hafnium molybdenum germanide (HfMoGe) (Pnma), +0.5% uniaxial strain along [010] | GGA-PBEsol | volume: 17 Å³ per atom
AgSbS (Pmn21) | HSE | volume: 23 Å³ per atom
barium osmium oxide (BaOsO3) (Pm-3m), at 8 GPa | HSE | volume: 12 Å³ per atom
PtAg3 intermetallic (P4/mmm) | BEEF-vdW | volume: 18 Å³ per atom
Ba2La2NaAgS6 (Amm2) | GGA-PBEsol (remark: doubtful: the cell and its end members may not have kept one structure) | energy of mixing from BaLaAgS3 and BaLaNaS3 in the Cmcm structure: 0.237 meV/atom
potassium lithium cadmium oxide (KLiCdO2) (P3m1) | RPA@r²SCAN | energy of formation: -1.5 eV per atom
Sc4As3Se (Cmmm) | r²SCAN (remark: without LO-TO splitting) | top optical phonon: 274 cm⁻¹
ZnCdGe2P3As (P1) | r²SCAN+rVV10 | volume: 22 Å³ per atom
Mo3Co3Al2 intermetallic (R32), at 4 GPa | r²SCAN | density of states within about 0.2 eV of the Fermi level: 0.833 states/eV per atom
Cu2CdSiS3Se (Cm) | GGA-PBEsol | energy of formation: -0.5 eV per atom
Zr3Pt4Sb4 (I-42m) | r²SCAN | energy of formation: -1.0 eV per atom
TiRhAg2 (I4/mmm) | r²SCAN | volume: 16 Å³ per atom
TiAuAl intermetallic (F-43m) | GGA-PBEsol | bulk modulus: 130 GPa
zirconium oxide (ZrO2) (C2/m) | r²SCAN | density: 4.577 g/cm³ | mean distance to the nearest neighbour: 2.062 Å | lattice constant a: 6.147 Å | lattice constant b: 8.928 Å | lattice constant c: 5.739 Å | β of the conventional cell: 121.6 ° [experimental value: ZrO2 (phase not stated): density 6.1 g/cm³ (ceramic, hot isostatically pressed)]
Ca2SiSe2S2 (Cc) | r²SCAN+D3(BJ) | hole mass (harmonic mean over directions): 1.171 m_e
HgAs4Sb4S (R3m) | GGA-PBEsol | density of states within about 0.2 eV of the Fermi level: 0.237 states/eV per atom